Computed values

r2SCAN predicts that a (0001)-oriented rhombohedral Nd2Zn15Ge2 surface [R-3m] has a non-dissociative N2 adsorption energy with the r2SCAN functional of -0.39 eV.